compound & space group & case & theory & remark & result \\
\hline
monoclinic Fe2Pd5Pt2 & No. 12 & (310) slab & RPBE & - & RPBE-calculated oxygen adsorption energy ΔE_O* 0.58 eV \\
CdZn2O3 & Cmc21 & - & HSE06 hybrid DFT & - & cell volume per atom 13.2 Å^3/atom \\
monoclinic TiTaVCo3Ge2Bi & No. 8 & - & r2SCAN meta-GGA & - & cell volume per atom 15.6 Å^3/atom \\
orthorhombic Ru7Nb9O32 & No. 42 & (010) slab & r2SCAN meta-GGA & - & γ_surf 1.15 J/m^2 \\
cubic Y3Bi5O12 & No. 217 & - & r2SCAN meta-GGA & - & cell volume per atom 16.6 Å^3/atom \\
cubic Mg3Cu2Al & No. 227 & (111) slab & r2SCAN meta-GGA & - & γ_surf 1.11 J/m^2 \\
tetragonal CaLa2Ga & No. 123 & - & r2SCAN meta-GGA & - & enthalpy of formation -0.23 eV atom⁻¹ \\
cubic Mg6SbPN2 & No. 225 & start: r²SCAN & G0W0 from r2SCAN & - & G0W0-corrected r2SCAN minimum direct band gap 2.32 eV; energy of the minimum direct gap above Eg in r²SCAN-based G₀W₀ 0.02 eV \\
orthorhombic NaLuSiO4 & No. 62 & (120) slab & r2SCAN meta-GGA & - & γ_surf 1.17 J/m^2 \\
tetragonal Ba4LaBiSe4 & No. 87 & - & HSE06 hybrid DFT & - & theoretical band-gap energy 1.24 eV \\
Tl4SiCS6 & P-1 & (-111) surface & r2SCAN+rVV10 & perhaps lowered by a distortion & γ_surf 0.23 J/m^2 \\
tetragonal MgAl2SiN4 & No. 121 & (102) slab & r2SCAN meta-GGA & - & γ_surf 2.41 J/m^2 \\
hexagonal YRh2 & No. 194 & (10-12) slab & r2SCAN meta-GGA & - & WF 3.41 eV \\
orthorhombic TaNiPt & No. 59 & - & r2SCAN meta-GGA & - & shear modulus G 61 GPa; Young's modulus 168 GPa \\
monoclinic CdV2F12 & No. 4 & - & r2SCAN+U+rVV10 & - & cell volume per atom 12.8 Å^3/atom \\
K2FeTiO4 & Pca21 & - & r2SCAN+U & - & theoretical band-gap energy 2.28 eV \\
hexagonal BaTcO3 & - & (21-30) slab & r2SCAN meta-GGA & - & γ_surf 1.34 J/m^2 \\
MgAuGa & Pnma & (112) surface & r2SCAN meta-GGA & - & γ_surf 0.90 J/m^2 \\
C16 Zr2Ni & - & (312) slab, no spin & r2SCAN meta-GGA & - & WF 3.75 eV \\
PbTeO3 & C2/c & (001) surface & r2SCAN meta-GGA & - & γ_surf 0.17 J/m^2 \\
TaNCl2 & C2/m & - & DD-RSH-CAM with spin-orbit coupling & - & theoretical band-gap energy 3.98 eV \\
tetragonal PdHf2Te2 & No. 139 & - & r2SCAN+rVV10 & - & cell volume per atom 23.2 Å^3/atom \\
orthorhombic KBaCu4S4 & No. 65 & - & r2SCAN meta-GGA & - & crystallographic density Dx 4.89 g cm⁻³; energy relative to competing phases -6 meV atom⁻¹; cohesion energy 3.95 eV atom⁻¹; electronic density of states at the Fermi level N(EF) 0.52 per eV per atom \\
monoclinic Rb2PbS3 & No. 12 & (20-1) slab & r2SCAN meta-GGA & perhaps lowered by a distortion & γ_surf 0.20 J/m^2 \\